Calculated properties

| crystal | case | method | remark | result |
|---|---|---|---|---|
| amorphous gallium-zinc oxide (2:1 Ga:Zn) | O atom (bonded to 1 Ga and 2 Zn; 3.36 Å from the defect) at interstitial H (charge -1; as a hydroxyl; nearest metals Zn at 2.6 Å, Zn at 2.6 Å, Zn at 2.6 Å, Zn at 2.7 Å and Zn at 2.7 Å) | HSE06 on r2SCAN geometries | such values missed their lab check; a learned potential made the glass; metals trap two of the electrons, and in HSE06 such forms are almost never as stable as charge +1; includes a lasting rearrangement of the glass | ¹⁷O quadrupole coupling constant (C_Q) 4.95 MHz |
| amorphous indium-gallium oxide (1:5 In:Ga) | O atom (bonded to 3 Ga; 2.77 Å from the defect) at an O vacancy (charge 0; the missing O was bonded to 3 Ga; nearest metals Ga at 1.4 Å, Ga at 1.5 Å, Ga at 2.3 Å, Ga at 2.7 Å and Ga at 3.4 Å) | HSE06 on r2SCAN geometries | such values missed their lab check; a learned potential made the glass; includes a lasting rearrangement of the glass | ¹⁷O quadrupole coupling constant (C_Q) 6.58 MHz |
| amorphous In-Ga oxide (In:Ga = 3:1) | O atom (bonded to 2 In and 1 Ga; 3.52 Å from the defect) at an O vacancy holding two H (charge 0; as two H on metals; the missing O was bonded to 2 In and 2 Ga; nearest metals Ga at 2.1 Å, In at 2.1 Å, Ga at 2.2 Å, In at 2.5 Å and Ga at 3.3 Å) | r2SCAN meta-GGA | such values missed their lab check; a learned potential made the glass | ¹⁷O quadrupole coupling constant (C_Q) 4.44 MHz; quadrupolar asymmetry parameter ηQ 0.86 |
| amorphous InGaZnO4 generated with a cooling rate of 3 K/ps | O atom (bonded to 1 In, 1 Ga and 1 Zn; to 2 In, 1 Ga and 1 Zn without the defect; 3.06 Å from the defect) at interstitial H (charge +1; as a hydroxyl; nearest metals Ga at 2.3 Å, In at 2.5 Å, In at 2.8 Å, In at 3.1 Å and Zn at 3.2 Å) | LAK on r2SCAN geometries | such values missed their lab check; a learned potential made the glass | ¹⁷O quadrupole coupling constant (C_Q) 3.54 MHz |
| amorphous 1:4:1 indium-gallium-zinc oxide | O atom (bonded to 2 In and 2 Ga; 3.11 Å from the defect) at an O vacancy (charge +2; the missing O was bonded to 2 In and 1 Ga; nearest metals Ga at 2.2 Å, In at 2.5 Å, In at 2.6 Å, Ga at 3.1 Å and In at 3.4 Å) | HSE06 on r2SCAN geometries | such values missed their lab check; a learned potential made the glass | ¹⁷O quadrupole coupling constant (C_Q) -2.42 MHz |
| amorphous In-Ga-Zn oxide (In:Ga:Zn = 1:3:6) | O atom (bonded to 1 Ga and 2 Zn at 1.80 to 1.93 Å), defect-free, quenched sample 4 | r2SCAN meta-GGA | such values missed their lab check; a learned potential made the glass | ¹⁷O quadrupole coupling constant (C_Q) 4.96 MHz; quadrupolar asymmetry parameter ηQ 0.61 |
| amorphous indium-gallium oxide (1:1 In:Ga) | O atom (bonded to 1 In and 2 Ga; 2.81 Å from the defect) at an O vacancy holding one H (charge -1; as H on metal; the missing O was bonded to 2 In and 1 Ga; nearest metals In at 1.8 Å, In at 2.1 Å, Ga at 2.1 Å, In at 3.7 Å and Ga at 3.7 Å) | HSE06 on r2SCAN geometries | such values missed their lab check; a learned potential made the glass; metals trap two of the electrons, and in HSE06 such forms are almost never as stable as charge +1 | ¹⁷O quadrupole coupling constant (C_Q) 5.93 MHz |
| amorphous 1:1:2 indium-gallium-zinc oxide | O atom (bonded to 3 In and 1 Ga; 3.28 Å from the defect) at an O vacancy holding one H (charge -1; as H on metal; the missing O was bonded to 3 In and 1 Zn; nearest metals Zn at 1.9 Å, In at 2.2 Å, In at 2.6 Å, In at 3.1 Å and Zn at 3.7 Å) | r2SCAN meta-GGA | such values missed their lab check; a learned potential made the glass; metals trap two of the electrons, and in HSE06 such forms are almost never as stable as charge +1; includes a lasting rearrangement of the glass | ¹⁷O quadrupole coupling constant (C_Q) 1.32 MHz; quadrupolar asymmetry parameter ηQ 0.62 |
| amorphous gallium-zinc oxide (1:2 Ga:Zn) | O atom (bonded to 1 Ga and 2 Zn; to 1 Ga and 3 Zn without the defect; 2.79 Å from the defect) at an O vacancy holding one H (charge -1; as H on metal; the missing O was bonded to 4 Zn; nearest metals Zn at 1.6 Å, Zn at 1.8 Å, Zn at 1.9 Å, Zn at 2.1 Å and Zn at 2.9 Å) | HSE06 on r2SCAN geometries | such values missed their lab check; a learned potential made the glass; it may ionize in a larger cell; metals trap two of the electrons, and in HSE06 such forms are almost never as stable as charge +1 | ¹⁷O quadrupole coupling constant (C_Q) 4.44 MHz |
| amorphous 1:3:2 indium-gallium-zinc oxide | O atom (bonded to 2 Ga and 1 Zn; 3.41 Å from the defect) at an O vacancy holding one H (charge -1; as H on metal; the missing O was bonded to 2 Ga and 1 Zn; nearest metals Zn at 1.2 Å, Ga at 1.8 Å, Ga at 2.2 Å, Zn at 3.1 Å and Zn at 3.6 Å) | LAK on r2SCAN geometries | such values missed their lab check; a learned potential made the glass; metals trap two of the electrons, and in HSE06 such forms are almost never as stable as charge +1; includes a lasting rearrangement of the glass | ¹⁷O quadrupole coupling constant (C_Q) 4.62 MHz |
| non-crystalline Ga2O3 | O atom (bonded to 3 Ga; 2.81 Å from the defect) at interstitial H (charge -1; as a hydroxyl; nearest metals Ga at 2.2 Å, Ga at 2.7 Å, Ga at 3.0 Å, Ga at 3.2 Å and Ga at 3.3 Å) | HSE06 on r2SCAN geometries | such values missed their lab check; a learned potential made the glass; metals trap two of the electrons, and in HSE06 such forms are almost never as stable as charge +1; includes a lasting rearrangement of the glass | ¹⁷O quadrupole coupling constant (C_Q) 6.67 MHz |
| amorphous gallium-zinc oxide (1:5 Ga:Zn) | O atom (bonded to 3 Zn; 3.08 Å from the defect) at interstitial H (charge -1; as H on metal; nearest metals Zn at 1.6 Å, Zn at 1.8 Å, Zn at 1.9 Å, Zn at 3.3 Å and Zn at 3.4 Å) | HSE06 on r2SCAN geometries | such values missed their lab check; a learned potential made the glass; usually not the lowest form at this charge | ¹⁷O quadrupole coupling constant (C_Q) 4.78 MHz |
| amorphous 5:1:6 indium-gallium-zinc oxide | O atom (bonded to 1 In, 1 Ga and 2 Zn; 3.29 Å from the defect) at an O vacancy holding one H (charge +1; as H on metal; the missing O was bonded to 1 In and 3 Zn; nearest metals Zn at 1.8 Å, In at 2.1 Å, Zn at 2.4 Å, Zn at 2.4 Å and In at 3.6 Å) | LAK on r2SCAN geometries | such values missed their lab check; a learned potential made the glass | ¹⁷O quadrupole coupling constant (C_Q) -3.07 MHz |
| amorphous In-Zn oxide (In:Zn = 1:1) | O atom (bonded to 2 In and 2 Zn; 2.90 Å from the defect) (the lower in coupling of 2 such) at an O vacancy holding two H (charge 0; as two H on metals; the missing O was bonded to 4 In; nearest metals In at 2.1 Å, In at 2.1 Å, In at 2.3 Å, In at 2.5 Å and In at 3.5 Å) | r2SCAN meta-GGA | such values missed their lab check; a learned potential made the glass; includes a lasting rearrangement of the glass | ¹⁷O quadrupole coupling constant (C_Q) -1.71 MHz; quadrupolar asymmetry parameter ηQ 0.33 |
| non-crystalline In2O3 | O atom (bonded to 3 In; to 4 In without the defect; 2.58 Å from the defect) at an O vacancy holding one H (charge +1; as H on metal; the missing O was bonded to 4 In; nearest metals In at 1.8 Å, In at 2.6 Å, In at 2.6 Å, In at 3.6 Å and In at 3.6 Å) | HSE06 on r2SCAN geometries | such values missed their lab check; a learned potential made the glass; includes a lasting rearrangement of the glass; the sign means little, as η is near 1 | ¹⁷O quadrupole coupling constant (C_Q) -3.93 MHz |
| amorphous Ga-Zn oxide (Ga:Zn = 1:1) | O atom (bonded to 1 Ga and 2 Zn; 3.83 Å from the defect) at interstitial H (charge +1; as a hydroxyl; nearest metals Ga at 2.4 Å, Ga at 2.6 Å, Zn at 2.6 Å, Zn at 2.6 Å and Zn at 2.6 Å) | HSE06 on r2SCAN geometries | such values missed their lab check; a learned potential made the glass; includes a lasting rearrangement of the glass; the sign means little, as η is near 1 | ¹⁷O quadrupole coupling constant (C_Q) 4.91 MHz |